Computed values

According to transition-state theory on rev-vdW-DF2//r2SCAN+rVV10, the reaction O-ZrCl(OH)2* + H2O → O-Zr(OH)3* + HCl (co-reactant's ligand exchange; following O-H* + ZrCl4 → O-ZrCl3* + HCl and then O-ZrCl3* + H2O → O-ZrCl2(OH)* + HCl and then O-ZrCl2(OH)* + H2O → O-ZrCl(OH)2* + HCl; the grafted Zr is bonded to one O and one OH of the surface) on α-cristobalite SiO₂(101) with a single-silanol surface concentration of 4.9 × 10¹⁴ cm⁻² (periodic cell with a 1.63 nm² cross section) (remark: r2SCAN+rVV10 missed its lab check on barriers; the products lie above the transition state; the saddle may be that of another motion) has a log10 of the rate of crossing the barrier in s⁻¹ (from the gas at 1 Torr, per free site, 100 °C) of 2.5, a log10 of the rate of crossing the barrier in s⁻¹ (from the gas at 1 Torr, per free site, 200 °C) of 2.6, a log10 of the rate of crossing the barrier in s⁻¹ (from the gas at 1 Torr, per free site, 300 °C) of 2.7, a log10 of the rate of crossing the barrier in s⁻¹ (from the gas at 1 Torr, per free site, 400 °C) of 2.8, a log10 of the rate constant of crossing the barrier in s⁻¹ (from the adsorbed state, 100 °C) of 4.3 and a log10 of the rate constant of crossing the barrier in s⁻¹ (from the adsorbed state, 200 °C) of 6.0.